| Formula | Space group | System | Method | Result |
|---|---|---|---|---|
| HfO2 | Pca21 | B on Hf's site | r2SCAN with HSE06 band edges | zero-phonon line energy E_ZPL for capture of an electron by the defect with charge 0 4.90 eV; dFC (electron capture, initial charge state 0) 1.21 eV; mean phonon energy ħω for electron capture at q = 0 57 meV; lower bound on the Huang–Rhys factor S for electron capture in charge state 0 21.5; classical electron capture barrier for charge state 0 2.81 eV; luminescence band maximum for radiative capture of an electron by the defect with charge 0 3.69 eV |
| SrMg3TiN4 | I41/a | Mg-site vacancy (V_Mg), 16f (0.02, 0.41, 0.56) | r2SCAN with HSE06 band edges | zero-phonon line energy E_ZPL for capture of an electron by the defect with charge -1 2.51 eV; dFC (electron capture, initial charge state -1) 0.36 eV; mean phonon energy ħω for electron capture at q = -1 60 meV; lower bound on the Huang–Rhys factor S for electron capture in charge state -1 5.9; classical electron capture barrier for charge state -1 3.23 eV; luminescence band maximum for radiative capture of an electron by the defect with charge -1 2.15 eV |